{"compound": "Cs2AuPO4", "space_group": "C2/m, monoclinic", "method": "r2SCAN meta-GGA", "E_form [eV/atom]": -1.97}
{"compound": "Fe2Si3", "space_group": "P-4c2, tetragonal", "method": "r2SCAN meta-GGA", "net magnetization [μ_B/atom]": 0.00}
{"compound": "Rb3MgTiBr9", "space_group": "P-31m, trigonal", "method": "r2SCAN with independent particles and HSE06's gap", "Abbe number": 6.4, "spread of the absorption onset energy E_onset between polarisations [eV]": 0.05, "high-frequency dielectric constant ε∞ in the independent-particle approximation": 3.60, "maximum theoretical power conversion efficiency (PCE) of a solar absorber layer 500 nm thick [%]": 6.0, "absorption coefficient at 589 nm [per μm]": 0.00}
{"compound": "In2Al3BiSb4", "space_group": "R3m, rhombohedral", "system": "wavelength: 940, thickness: 800, diameter: 10, bias: 2.8, gap: HSE06, bands: hse06", "method": "AMSET (on HSE06's bands)", "photodiode electron mobility μn [cm²/Vs]": 2682.6, "μp in the photodiode [cm²/Vs]": 1277.4}
{"compound": "Si3Te2O12", "space_group": "R-3, rhombohedral", "method": "r2SCAN meta-GGA", "incompressibility [GPa]": 73}
{"compound": "Cu3In8GaSe14", "space_group": "P1, triclinic", "method": "r2SCAN meta-GGA", "E_form [eV/atom]": -0.61}
{"compound": "Cu2In2TeS3", "space_group": "C2", "method": "r2SCAN+rVV10", "theoretical density [g/cm^3]": 5.26, "formation energy ΔEcp relative to the most competing phases [meV per atom]": 27, "cohesion energy [eV/atom]": 3.68}
{"compound": "YRuO4", "space_group": "P21/c, monoclinic", "method": "r2SCAN meta-GGA", "remark": "without LO-TO splitting", "highest optical phonon frequency at Γ [cm⁻¹]": 759}
{"compound": "LaSeS (2 1 1)", "space_group": "P4bm, tetragonal", "method": "r2SCAN meta-GGA", "surface formation energy [J/m^2]": 0.55}
{"compound": "In3SnO6", "space_group": "Ibca", "method": "r2SCAN, for the best-conducting or the mean polarisation", "lowest plasmon energy for the most conductive or the average polarisation [eV]": 1.80}
{"compound": "Cu3Co2AlO6", "space_group": "P-3m1, trigonal", "system": "gap: HSE06, wavelength: 248, period: 100, width: 27, height: 150", "method": "Meep, on r2SCAN+U with the gap of HSE06", "extinction ratio of the wire-grid polariser at a wavelength of 248 nm [dB]": 47.4, "wire-grid transmission for the passed polarisation at 248 nm [%]": 50}
{"compound": "Cs2SnTe4", "space_group": "C2, monoclinic", "method": "r2SCAN+rVV10", "net magnetization [μ_B/atom]": 0.00}
{"compound": "Mg5SnO4(BO3)2", "space_group": "P2/m, monoclinic", "method": "HSE06 hybrid DFT", "computed energy gap [eV]": 3.28}
{"compound": "Sr5Ru2O9", "space_group": "I4/mmm", "system": "(001) surface", "method": "r2SCAN meta-GGA", "vacuum work function [eV]": 2.42}
{"compound": "Gd2RuN3", "space_group": "Immm, orthorhombic", "method": "r2SCAN meta-GGA", "theoretical density [g/cm^3]": 9.33, "formation energy ΔEcp relative to the most competing phases [meV per atom]": 19, "cohesion energy [eV/atom]": 5.95, "electronic DOS g(EF) [per eV per atom]": 0.41}
{"compound": "Na3Ge", "space_group": "P42/mnm", "method": "r2SCAN meta-GGA", "net magnetization [μ_B/atom]": 0.00}
{"compound": "β-sulfur(VI) oxide (1 0 2)", "method": "r2SCAN+rVV10", "surface formation energy [J/m^2]": 0.13}
{"compound": "rubidium dimolybdate", "space_group": "P-3m1, trigonal", "method": "HSE06 hybrid DFT", "computed direct gap Eg^dir [eV]": 5.64, "computed band gap in the presence of spin-orbit coupling [eV]": 5.51}
{"compound": "PbBi6O12 (0 0 1)", "space_group": "P-1, triclinic", "method": "r2SCAN meta-GGA", "surface formation energy [J/m^2]": 0.26}
{"compound": "Cd2SbI (2 1 1)", "space_group": "I-42d, tetragonal", "method": "r2SCAN+rVV10", "surface formation energy [J/m^2]": 0.37}
{"compound": "BaCuSbF (1 0 0)", "space_group": "P4/nmm, tetragonal", "method": "r2SCAN+rVV10", "surface formation energy [J/m^2]": 0.73}
{"compound": "SnO2", "space_group": "I4/m", "method": "HSE06 hybrid DFT", "computed direct gap Eg^dir [eV]": 3.92, "computed band gap in the presence of spin-orbit coupling [eV]": 3.75, "expt.": "SnO2 (P42/mnm): band gap 3.6 eV (bulk), band gap 3.7 eV (n-type)"}
{"compound": "BaHgGeTe4 (3 1 1)", "space_group": "Ama2, orthorhombic", "method": "r2SCAN meta-GGA", "surface formation energy [J/m^2]": 0.28}
{"compound": "Al3Ge2As3", "space_group": "R3m, rhombohedral", "system": "temperature: 300", "method": "Boltzmann equation in the hybrid HSE06", "mean phonon thermal conductivity at 300 K from Boltzmann transport with the HSE06 hybrid functional [W/(m K)]": 50.17, "lowest directional lattice thermal conductivity at 300 K from the Boltzmann transport equation with HSE06 [W/(m K)]": 37.61, "anisotropy factor κ_lat(max)/κ_lat(min) at T = 300 K from the BTE with the HSE06 hybrid functional": 1.50, "HSE06 average phonon linewidth-to-frequency ratio at 300 K [%]": 0.3, "ratio of coherences' conductivity κC to total lattice thermal conductivity at 300 K (Boltzmann equation, HSE06) [%]": 0.47}
{"compound": "ordered PbHf0.5Ti0.5O3", "space_group": "R3m, rhombohedral", "method": "HSE06 hybrid DFT", "clamped-ion dielectric permittivity ε(∞)": 5.62, "lowest optical phonon frequency at Γ [cm⁻¹]": 35, "highest optical phonon frequency for q → 0 including the nonanalytic term [cm⁻¹]": 821}
{"compound": "BiTeF", "space_group": "P4/nmm", "system": "(101) surface", "method": "r2SCAN meta-GGA", "IP [eV]": 5.92}
{"compound": "ZnGa2SnP4", "space_group": "I-4, tetragonal", "method": "r2SCANh", "static relative permittivity": 11.4}
{"compound": "Li2Ni2H3", "space_group": "Cmmm, orthorhombic", "method": "r2SCAN meta-GGA", "E_form [eV/atom]": -0.20}
{"compound": "Os2B", "space_group": "P63/mmc, hexagonal", "method": "r2SCAN meta-GGA", "resistivity ρ at 300 K [μΩ-cm]": 8.7}
{"compound": "copper zinc tin selenide (0 0 1)", "space_group": "I-42m, tetragonal", "method": "r2SCAN meta-GGA", "IP [eV]": 4.92}
{"compound": "ScInO3", "space_group": "R-3", "method": "HSE06 hybrid DFT", "computed direct gap Eg^dir [eV]": 5.13, "theoretical density [g/cm^3]": 5.68, "formation energy ΔEcp relative to the most competing phases [meV per atom]": 39}
{"compound": "LiInGaAsTe2", "space_group": "Imm2", "system": "bands: hse06, direction: fastest, kelvin: 300, field: 100, length: 50", "method": "ensemble Monte Carlo (on r2SCAN's valleys corrected by HSE06)", "maximum electron drift velocity [10⁷ cm/s]": 1.35, "field required for 90% of maximum electron velocity [kV/cm]": 11, "electron velocity roll-off from the peak field Ep to 2E_p [%]": 14, "electron drift velocity at 100 kV/cm [10⁷ cm/s]": 0.82, "ensemble-averaged electron energy at a field strength of 100 kV/cm [eV]": 0.670, "average electron transit velocity for the first 50 nm traveled in a 100 kV/cm field [10⁷ cm/s]": 2.98}